According to rev-vdW-DF2, ordered Zn<sub>0.5</sub>Hg<sub>0.5</sub>Te (space group P3m1) has a formation energy from the elements of -0.2 eV atom⁻¹.

At the mBEEF level, HgPbSe<sub>2</sub> (space group P-4m2) ((110) in-plane biaxial strain of +3%) shows an atomic volume of 35 Å³ per atom.

At the mBEEF level, In2AlAs2Sb (space group I-4m2) (at 3 GPa) shows an atomic volume of 27 Å³ per atom.

According to DFT-PBEsol, zincblende InP has a mean κ<sub>lat</sub> (T = 300 K) of 66.93 W/m-K and a κ<sub>l</sub>,avg (300 K, no isotope scattering) of 67.67 W/m-K. In the lab, InP (F-43m) shows a thermal conductivity of 0.67 W/(cm K) (zincblende, 300 K, n-type, 7e15 to 2e17 cm-3, macrocrystalline).

At the DFT (r2SCAN) level, Ca6S5Se (space group C2/m) (at 4 GPa) shows a longest center-to-vertex distance in the Se coordination polyhedron of 2.858 angstrom and a volume change of -5.747 %.

At the TM level, Mg<sub>2</sub>HfZr<sub>3</sub>In<sub>6</sub> (space group I4mm) (under 4.5 GPa) shows a density of states within about 0.4 eV of the Fermi energy of 0.527 states/eV per atom.

According to DFT (r2SCAN), ScS (space group P-6m2) has a compression modulus of 102 GPa.

At the DFT (r2SCAN) level, D019 Mn<sub>3</sub>Ge (uniaxial [0001] strain of -1.5%) shows an atomic volume of 14 Å³ per atom.

According to r²SCAN+SOC, Mg<sub>2</sub>Cu<sub>3</sub>S<sub>4</sub>Te (space group R3m) (remark: doubtful: it includes the strain energy of another functional's geometry) has a formation energy from the elements of -0.6 eV atom⁻¹.

According to DFT-PBEsol, CaAg2Ge2 (space group I4/mmm) (+2% uniaxial strain along [110]) has a minimum optical phonon frequency ω<sub>min</sub> at the Γ point (imaginary modes negative) of 54.78 cm-1.

According to DFT-PBEsol, Ca<sub>2</sub>HFCl<sub>2</sub> (space group P-4m2) has an atomic volume of 16 Å³ per atom.

According to r²SCAN+D3(BJ)-ATM, MgCdZn2Se3S (space group Cm) has an orientationally averaged effective hole mass (harmonic average) of 0.412 m_0 and a MgCdZn<sub>2</sub>Se<sub>4</sub>–MgCdZn<sub>2</sub>S<sub>4</sub> mixing energy (I-42m endmembers as reference) of 3.658 meV per atom.

According to r²SCAN+rVV10, CdTiBr<sub>6</sub> (space group R-3) has a m<sub>e</sub>* of 1.31 m_0.

According to DFT-PBEsol, Ga3B4P7 (space group I-4m2) (-1% biaxial strain in the (100) plane) (remark: without LO-TO splitting) has a highest optical phonon frequency at Γ of 712 cm-1.

According to HSEsol+SOC, Sn<sub>2</sub>Ge<sub>9</sub>Si (space group P3m1) has an atomic volume of 24 Å³ per atom.

At the Stillinger-Weber (force field) level, CdHg<sub>2</sub>Zn<sub>2</sub>Se<sub>5</sub> (space group I-4m2) shows an atomic volume of 26 Å³ per atom.

At the DFT (r2SCAN) level, MgCr<sub>2</sub>O<sub>5</sub> (space group Cmcm) shows a density of 3.489 g/cm3, an average nearest-neighbor distance of 1.788 angstrom, an a-axis length of 3.600 angstrom, a b lattice parameter of 9.927 angstrom, a cell parameter along the c axis of 11.10 angstrom and a mean first-shell distance at the Cr site of 1.642 angstrom.

According to EV93, In<sub>2</sub>Ga<sub>3</sub>AsP<sub>4</sub> (space group Imm2) has a m<sub>e</sub>* of 0.11 m_0.

At the SCAN level, Co<sub>2</sub>Ga<sub>2</sub>Ge (space group P-3m1) shows a density of states within about 0.2 eV of the Fermi energy of 0.623 states/eV per atom.

At the r²SCAN+D3(BJ) level, TeS<sub>2</sub> (space group C2) (remark: doubtful: two programs disagree under rVV10) shows a b lattice parameter of 4.192 angstrom and an average bond length from Te to its 2 closest atoms of 2.460 angstrom.

According to hybrid DFT (HSE06), WSO2 (space group Cmmm) has an atomic volume of 18 Å³ per atom.

At the DFT (LDA) level, SrSc2HfO6 (space group P-3m1) shows a minimum optical phonon frequency ω<sub>min</sub> at the Γ point (imaginary modes negative) of 59.08 cm-1.

At the DFT-PBEsol level, Sc<sub>3</sub>Ir<sub>3</sub>Co<sub>3</sub>Al<sub>2</sub>In (space group Imm2) shows an atomic volume of 14 Å³ per atom.

According to HSE06+D3(BJ), CuSnS<sub>3</sub> (space group R-3) has an atomic volume of 20 Å³ per atom.